We ran vdW-DF3-opt1 on BaPtGe2 (R-3m) and found that its atomic volume is 23.2 Å³ per atom.
When Sr2TeSe2 (I4/mmm, #139) is calculated with HSE06, the atomic volume is 31.1 Å³ per atom.
When BaHg2 (Imma, #74) is calculated with BEEF-vdW (remark: doubtful), the atomic volume is 34.7 Å³ per atom.
When AuPd3 (Cmmm, #65) (external pressure of 3 GPa) is calculated with OFR2, the atomic volume is 15.0 Å³ per atom.